## PdAl in P213, +2% biaxial strain in the (001) plane
DFT-r2SCAN results
calculated density: 7.522 g/cm^3
mean nearest-neighbor separation: 2.555 Å
shortest Al–X distance (X in the first shell): 2.555 Å
first-shell Al bond distance (max.): 2.701 Å
relative change in the (001) interplanar spacing: -1.630 %
experimental value: unstrained PdAl (rhombohedral, R-3): density 7.75 g/cm³ (298 K, X-ray density, X-ray diffraction)

## ordered Ti₀.₂₅Zr₀.₇₅S₁.₂₅Se₀.₇₅ in P3m1
rVV10 results
calculated density: 4.207 g/cm^3
mean nearest-neighbor separation: 2.599 Å
cell parameter a: 3.691 Å
cell length c: 24.04 Å
average Zr-site bond length (6 nearest neighbors): 2.624 Å

## La₂Ga₂AlAs₅ in I4̄m2
DFT-r2SCAN results
calculated density: 4.728 g/cm^3
mean nearest-neighbor separation: 2.588 Å
cell parameter a: 4.226 Å
cell length c: 32.20 Å
average La-site bond length (4 nearest neighbors): 2.907 Å

## Sr3SSe2 in P-3m1
DFT-r2SCAN results
calculated density: 4.204 g/cm^3
mean nearest-neighbor separation: 3.090 Å
cell parameter a: 4.384 Å
cell length c: 10.75 Å
average Sr-site bond length (6 nearest neighbors): 3.101 Å

## BaTiO3 in R-3
DFT-HSE06 results
calculated density: 5.397 g/cm^3
mean nearest-neighbor separation: 2.039 Å
cell parameter a: 5.421 Å
cell length c: 16.92 Å
average Ba-site bond length (6 nearest neighbors): 2.700 Å
experimental value: BaTiO3 (P4mm): density 6.02 g/cm³ (300 K)

## MgWCl₆ in R3̄
DFT-PBEsol results
calculated density: 3.964 g/cm^3
mean nearest-neighbor separation: 2.373 Å
cell parameter a: 6.077 Å
cell length c: 16.54 Å
average W-site bond length (6 nearest neighbors): 2.353 Å

## ordered Hg₀.₅Zn₀.₅Se₀.₇₅S₀.₂₅ in C2
DFT-HSE06 results
calculated density: 6.599 g/cm^3
mean nearest-neighbor separation: 2.458 Å
cell parameter a: 13.01 Å
lattice constant b: 5.888 Å
cell length c: 5.881 Å
cell angle beta (conventional cell): 116.6 °

## chalcopyrite silver aluminum telluride
DFT-r2SCAN results
calculated density: 5.279 g/cm^3
mean nearest-neighbor separation: 2.674 Å
cell parameter a: 6.369 Å
cell length c: 12.10 Å
average Te-site bond length (4 nearest neighbors): 2.715 Å
experimental value: a = 6.309, c = 11.85 Å (chalcopyrite, 298 K)

## KNa2SbO4 in I-42m
DFT-r2SCAN results
calculated density: 3.477 g/cm^3
mean nearest-neighbor separation: 2.102 Å
cell parameter a: 5.885 Å
cell length c: 7.468 Å
average K-site bond length (8 nearest neighbors): 2.953 Å

## Ga₅N₃P₂ in R3m
DFT-r2SCAN results
calculated density: 5.133 g/cm^3
mean nearest-neighbor separation: 2.044 Å
cell parameter a: 3.446 Å
cell length c: 42.72 Å
average distance from the Ga site to the atoms in its nearest-neighbour shell: 2.092 Å

## Mn2Mo in I4/mmm
DFT-r2SCAN results
remark: doubtful
calculated density: 7.870 g/cm^3
mean nearest-neighbor separation: 2.634 Å
cell parameter a: 3.181 Å
cell length c: 8.586 Å
average Mn-site bond length (14 nearest neighbors): 2.846 Å

## HfTiVInC in Pmmm
DFT-r2SCAN results
calculated density: 8.617 g/cm^3
mean nearest-neighbor separation: 2.269 Å
mean interatomic distance between titanium and its 2 nearest neighbouring atoms: 2.171 Å
mean interatomic distance between vanadium and its 2 nearest neighbouring atoms: 1.987 Å

## ZrRuAl2 in F-43m
DFT-r2SCAN results
calculated density: 6.441 g/cm^3
mean nearest-neighbor separation: 2.742 Å
cell parameter a: 6.333 Å
average Zr-site bond length (8 nearest neighbors): 2.742 Å

## MgV₂S₂O₄ in C2/m
DFT-r2SCAN results
calculated density: 2.943 g/cm^3
mean nearest-neighbor separation: 1.861 Å
cell parameter a: 11.26 Å
lattice constant b: 3.488 Å
cell length c: 7.746 Å
cell angle beta (conventional cell): 109.3 °

## Ag₃Tl₃Te₄Se₂ in C2/m
DFT-r2SCAN results
calculated density: 8.283 g/cm^3
mean nearest-neighbor separation: 2.848 Å
cell parameter a: 7.388 Å
lattice constant b: 12.69 Å
cell length c: 7.329 Å
cell angle beta (conventional cell): 110.5 °

## CuCd₂Zn₃O₆ in R3
DFT-r2SCAN results
calculated density: 6.145 g/cm^3
mean nearest-neighbor separation: 1.998 Å
cell parameter a: 5.753 Å
cell length c: 16.42 Å
average Cu-site bond length (4 nearest neighbors): 1.957 Å

## Ag₂Zn₄AlSi in P6̄m2
DFT-r2SCAN results
calculated density: 6.691 g/cm^3
mean nearest-neighbor separation: 2.576 Å
cell parameter a: 4.375 Å
cell length c: 7.968 Å
average Ag-site bond length (11 nearest neighbors): 2.729 Å

## Sr2Ga2Al2TeS7 in Cm
DFT-r2SCAN results
calculated density: 3.425 g/cm^3
mean nearest-neighbor separation: 2.410 Å
cell parameter a: 10.86 Å
lattice constant b: 10.65 Å
cell length c: 6.042 Å
cell angle beta (conventional cell): 90.60 °

## HfTaNb7 in Cm
DFT-r2SCAN results
calculated density: 10.10 g/cm^3
mean nearest-neighbor separation: 2.822 Å
cell parameter a: 13.73 Å
lattice constant b: 4.713 Å
cell length c: 5.519 Å
cell angle beta (conventional cell): 111.7 °

## SnGe7Si4 in P1
DFT-r2SCAN results
calculated density: 4.505 g/cm^3
mean nearest-neighbor separation: 2.413 Å
cell parameter a: 6.937 Å
lattice constant b: 6.937 Å
cell length c: 6.937 Å
mean interatomic distance between germanium and its 4 nearest neighbouring atoms: 2.461 Å

## CoPdPt₂N in P4/mmm
DFT-r2SCAN results
calculated density: 14.36 g/cm^3
mean nearest-neighbor separation: 2.148 Å
cell parameter a: 4.201 Å
cell length c: 3.731 Å
average Pt-site bond length (2 nearest neighbors): 2.101 Å

## Cd₃Sn₃Bi₂AsSb₃ in Cm
DFT-r2SCAN results
calculated density: 6.155 g/cm^3
mean nearest-neighbor separation: 2.759 Å
cell parameter a: 8.038 Å
lattice constant b: 13.94 Å
cell length c: 7.934 Å
cell angle beta (conventional cell): 109.7 °

## VSi₂ (vanadium disilicide) in Fddd
DFT-PBEsol results
calculated density: 4.764 g/cm^3
mean nearest-neighbor separation: 2.454 Å
cell parameter a: 4.507 Å
lattice constant b: 7.929 Å
cell length c: 8.357 Å
average V-site bond length (10 nearest neighbors): 2.564 Å
experimental value: VSi2 (hexagonal, P6222): density 4.7 g/cm³

## HfNb2AlC4 in Pmmm
DFT-r2SCAN results
calculated density: 8.161 g/cm^3
mean nearest-neighbor separation: 2.205 Å
cell parameter a: 3.167 Å
lattice constant b: 4.489 Å
cell length c: 6.288 Å
average Nb-site bond length (6 nearest neighbors): 2.236 Å

## ordered Al₀.₅In₀.₅GaS₂Se in P1
DFT-HSE06 results
calculated density: 3.862 g/cm^3
mean nearest-neighbor separation: 2.329 Å
cell parameter a: 6.668 Å
lattice constant b: 6.685 Å
cell length c: 6.757 Å
mean interatomic distance between indium and its 4 nearest neighbouring atoms: 2.507 Å

## InGa₅NPBi₄ in Pmm2
DFT-r2SCAN results
calculated density: 7.055 g/cm^3
mean nearest-neighbor separation: 2.376 Å
cell parameter a: 4.207 Å
lattice constant b: 12.63 Å
cell length c: 5.953 Å
average Bi-site bond length (4 nearest neighbors): 2.761 Å

## Na₂PtO₂ in P3̄m1
DFT-PBEsol results
calculated density: 5.615 g/cm^3
mean nearest-neighbor separation: 2.266 Å
cell parameter a: 3.451 Å
cell length c: 7.830 Å
average Pt-site bond length (6 nearest neighbors): 2.165 Å

## ZnBi₂SnO₆ in R3
DFT-r2SCAN results
calculated density: 8.583 g/cm^3
mean nearest-neighbor separation: 2.077 Å
cell parameter a: 5.726 Å
average Sn-site bond length (6 nearest neighbors): 2.079 Å

## ZrSn₂S₅Se in P3m1
r²SCAN+D3(BJ) results
calculated density: 4.495 g/cm^3
mean nearest-neighbor separation: 2.582 Å
cell parameter a: 3.683 Å
cell length c: 17.86 Å
average Zr-site bond length (6 nearest neighbors): 2.617 Å

## CuHfP2 in P4/nmm
DFT-r2SCAN results
calculated density: 8.538 g/cm^3
mean nearest-neighbor separation: 2.508 Å
cell parameter a: 3.574 Å
cell length c: 9.258 Å
average Hf-site bond length (8 nearest neighbors): 2.699 Å

## CaZn3Se4 in Pm
DFT-r2SCAN results
calculated density: 4.486 g/cm^3
mean nearest-neighbor separation: 2.486 Å
cell parameter a: 6.756 Å
lattice constant b: 4.117 Å
cell length c: 7.349 Å
cell angle beta (conventional cell): 90.52 °

## Hf2MoCu in P4/mmm
DFT-r2SCAN results
calculated density: 12.23 g/cm^3
mean nearest-neighbor separation: 2.830 Å
cell parameter a: 3.328 Å
cell length c: 6.334 Å
average Cu-site bond length (14 nearest neighbors): 3.032 Å